First-principles data

- Ca3Hg [Pnma], (101) surface: r2SCAN work function φ 2.85 eV
- BaMg5Tl2 [Immm], (103) surface: r2SCAN work function φ 3.64 eV
- tetragonal TiCuGeAs(112) surface [P4/nmm, #129]: r2SCAN work function φ 4.58 eV
- B2 MnNi [Pm-3m], (210) surface: r2SCAN work function φ 4.19 eV
- tetragonal FeNi<sub>4</sub>Zn<sub>3</sub>(103) surface [P4/mmm, #123]: r2SCAN work function φ 4.63 eV
- FeSi-type RuSi(100) surface: r2SCAN work function φ 4.61 eV
- tetragonal ThNiAs<sub>2</sub>(112) surface [P4/nmm, #129]: r2SCAN work function φ 3.95 eV
- tetragonal YCu<sub>6</sub>Ge<sub>2</sub>(001) surface [P4/mmm, #123]: r2SCAN work function φ 3.04 eV
- orthorhombic La<sub>3</sub>Ga<sub>8</sub>(114) surface [Immm, #71]: r2SCAN work function φ 3.77 eV
- hexagonal Ti<sub>3</sub>V<sub>2</sub>Ge<sub>3</sub>(11-22) surface [P6<sub>3</sub>/mcm, #193]: PBEsol work function φ 4.12 eV
- hexagonal Sc<sub>2</sub>Fe<sub>3</sub>Si(11-20) surface [P6<sub>3</sub>/mmc, #194]: r2SCAN work function φ 3.81 eV
- Cu4Al [P213], (100) surface: r2SCAN work function φ 4.46 eV